crystal & space group & method & result \\
\hline
Bi2NiTiO6 & R3 & r2SCAN+U & ⟨μ$_{spin}$(Ni)⟩ including induced moments 2 μ_B \\
TlCrHfSe4 & P2/m & r2SCAN+rVV10 & ⟨μ$_{spin}$(Cr)⟩ including induced moments 3 μ_B \\